When hexagonal Ni2AgIn [P-6m2, No. 187] is calculated with MACE-MPA-0 (machine-learned potential), the shear modulus (Hill average) is 31.00 GPa, the Young's modulus (Hill average) is 83.90 GPa, the elastic constant C11 is 126.6 GPa, the elastic constant C12 is 73.81 GPa, the elastic constant C13 is 72.20 GPa and the elastic constant C33 is 176.9 GPa.

When rhombohedral InGa3AlSb5 [R3m, No. 160] (under biaxial strain of +1% in the (0001) plane) is calculated with DFT-PBE, the calculated band gap is 0.00 eV.

When trigonal TaMoS2Se2 [P3m1, No. 156] (under 1.5 GPa) is calculated with vdW-DF-C09, the density of states within about 0.2 eV of the Fermi level is 0.442 states/eV per atom.

When a 2D form of ZrVS2Se2 is calculated with DFT-PBEsol (remark: doubtful), the largest spin moment on one atom is 0.943 μB.

When HfSn2GeO8 [Imm2] is calculated with DFT-PBEsol, the mean electron mass is 0.24 electron masses.

Experiment gives Al (Fm-3m) a = 4.05 Å (99.971% purity) and a density of 2.7 g/cm³ (fcc). We ran DFT-r2SCAN on face-centered cubic aluminium and found that its lattice constant a is 3.989 Å, its density is 2.823 g/cm³ and its mean distance to the nearest neighbour is 2.821 Å.

When orthorhombic InAlAsBi [Pmm2, No. 25] is calculated with PET-OMat-S (machine-learned potential), the energy of formation is -0.09 eV per atom.

When LiMnF3 [R-3c] is calculated with DFT-r2SCAN (remark: not the ground state; doubtful: it includes the strain energy of another functional's geometry), the energy relative to the Pccn structure is 19.69 meV/atom.

When Ca2N [R-3m] is calculated with DFT-PBE, the energy of formation is -0.76 eV per atom.

When monoclinic IrPdGeSi [Pm, No. 6] (under biaxial strain of +2.4% in the (100) plane) is calculated with DFT (LDA) (remark: doubtful), the energy relative to the unstrained cell is 15.95 meV/atom.

We ran DFT-PBE on rhombohedral Sc4YN5 [R-3m, No. 166] and found that its density is 4.627 g/cm³, its mean distance to the nearest neighbour is 2.290 Å, its lattice constant a is 3.252 Å, its lattice constant c is 39.82 Å and its mean distance from the Y site to its 6 nearest neighbours is 2.377 Å.

When rhombohedral SrSc2SnO6 [R32, No. 155] is calculated with MACE-MPA-0 (machine-learned potential), the energy of formation is -2.82 eV per atom.

We ran DFT-PBE on trigonal Cd5ZnS6 [P3m1, No. 156] ((0001)-plane biaxial strain: +1%, cell clamped out of plane) and found that its energy relative to the unstrained cell is 1.788 meV/atom and its mean in-plane stress, positive in tension is 1.145 GPa.

When alpha-silver antimony disulfide [C2/c, No. 15] (+1.5% strain applied along the [001] axis) is calculated with DFT-r2SCAN, the mean electron mass is 0.63 electron masses.

We ran DFT-PBEsol on orthorhombic MnCuP [Pnma, No. 62] and found that its density of states within about 0.4 eV of the Fermi level is 0.498 states/eV per atom, its spin polarisation near the Fermi level is -32.26 % and its largest spin moment on one atom is 1.212 μB.

We ran DFT (LDA) on TiS [P63/mmc] (+1.5% biaxial strain in the (0001) plane) and found that its strain normal to the (0001) plane is -1.051 %.